Calculated properties

bare CoSi2(111), ending in a Si-Co-Si trilayer, Nb atom (in Cl3Nb; bonded to 3 Cl, and to 4 Si and 3 Co of the surface) of reacted NbCl5 (split into Cl3Nb (on Co and Si) and 2 × Cl (on Si)), coverage 0.91 per nm²
functional: r2SCAN ΔSCF on r2SCAN+rVV10 geometries
remark: not checked against measurements; other products may be lower; less sure for a transition metal in a compound
core-level Nb 3d5/2 binding-energy shift (relative to Nb bonded to 5 Cl in gaseous NbCl5, after adding the adsorbate-free surface's work function): -5.58 eV
initial-state part of the Nb 3d5/2 shift (relative to Nb bonded to 5 Cl in gaseous NbCl5, after adding the adsorbate-free surface's work function): -2.35 eV
final-state (screening) part of the Nb 3d5/2 shift (relative to Nb bonded to 5 Cl in gaseous NbCl5, after adding the adsorbate-free surface's work function): -3.23 eV